Compound & Space group & Method & Result \\
\hline
Hf8In & I4/mmm & r2SCAN & Hf 5d orbital occupancy per atom 3.0; band center ε_5d − EF of occupied Hf states -1.57 eV; In 5s orbital occupancy per atom 1.1; band center ε_5s − EF of occupied In states -6.32 eV; In 5p orbital occupancy per atom 2.6; band center ε_5p − EF of occupied In states -2.48 eV \\
V4GeC2 & Cmcm, No. 63 & r2SCAN & C 2p orbital occupancy per atom 3.3; band center ε_2p − EF of occupied C states -4.51 eV \\
NbRuCuSn & F-43m, No. 216 & r2SCAN & Sn 5s orbital occupancy per atom 1.2; centre of gravity of the occupied Sn 5s states with respect to the top of the valence band -8.91 eV; Sn 5p orbital occupancy per atom 3.0; centre of gravity of the occupied Sn 5p states with respect to the top of the valence band -4.06 eV \\
ZrPdAl & Cmcm, No. 63 & r2SCAN & Zr 4d orbital occupancy per atom 2.9; band center ε_4d − EF of occupied Zr states -2.19 eV; Pd 4d orbital occupancy per atom 9.2; band center ε_4d − EF of occupied Pd states -4.19 eV; Al 3p orbital occupancy per atom 2.4; band center ε_3p − EF of occupied Al states -3.14 eV \\
CaY5Al4 & P4/mmm & r2SCAN & Y 4d orbital occupancy per atom 2.2; band center ε_4d − EF of occupied Y states -1.82 eV; Al 3p orbital occupancy per atom 2.2; band center ε_3p − EF of occupied Al states -2.19 eV \\
TiNiIrZn & F-43m, No. 216 & r2SCAN & Ti 3d orbital occupancy per atom 2.9; band center ε_3d − EF of occupied Ti states -2.83 eV; Ni 3d orbital occupancy per atom 8.9; band center ε_3d − EF of occupied Ni states -2.25 eV; Ir 5d orbital occupancy per atom 8.2; band center ε_5d − EF of occupied Ir states -3.38 eV \\
Na2MgMn2O6 & C2/m & r2SCAN+U & Mn 3d orbital occupancy per atom 4.8; centre of gravity of the occupied Mn 3d states with respect to the top of the valence band -3.52 eV; O 2p orbital occupancy per atom 5.1; centre of gravity of the occupied O 2p states with respect to the top of the valence band -2.27 eV \\
LaFe9Ge4 & I4/mcm, No. 140 & r2SCAN & Ge 4s orbital occupancy per atom 1.5; band center ε_4s − EF of occupied Ge states -9.36 eV; Ge 4p orbital occupancy per atom 3.3; band center ε_4p − EF of occupied Ge states -3.77 eV \\
SrCaYBiO6 & P222, No. 16 & r2SCAN & Y 4d orbital occupancy per atom 1.3; centre of gravity of the occupied Y 4d states with respect to the top of the valence band -2.05 eV; Bi 6s orbital occupancy per atom 0.9; centre of gravity of the occupied Bi 6s states with respect to the top of the valence band -8.05 eV; Bi 6p orbital occupancy per atom 1.1; centre of gravity of the occupied Bi 6p states with respect to the top of the valence band -3.51 eV \\
CrPd9Te2 & P4/mmm, No. 123 & r2SCAN & Cr 3d orbital occupancy per atom 4.8; band center ε_3d − EF of occupied Cr states -1.57 eV; Pd 4d orbital occupancy per atom 9.3; band center ε_4d − EF of occupied Pd states -2.73 eV; Te 5s orbital occupancy per atom 1.8; band center ε_5s − EF of occupied Te states -12.43 eV \\
Zr2CoGa8 & P4/mmm & r2SCAN & Zr 4d orbital occupancy per atom 3.3; band center ε_4d − EF of occupied Zr states -2.97 eV; Co 3d orbital occupancy per atom 8.0; band center ε_3d − EF of occupied Co states -2.02 eV; Ga 4s orbital occupancy per atom 1.0; band center ε_4s − EF of occupied Ga states -7.00 eV \\
C2H14Mn2N2O10P2 & P1 & r2SCAN+U+rVV10 & C 2p orbital occupancy per atom 2.8; centre of gravity of the occupied C 2p states with respect to the top of the valence band -6.54 eV; P 3p orbital occupancy per atom 1.1; centre of gravity of the occupied P 3p states with respect to the top of the valence band -6.03 eV; O 2p orbital occupancy per atom 5.1; centre of gravity of the occupied O 2p states with respect to the top of the valence band -4.14 eV \\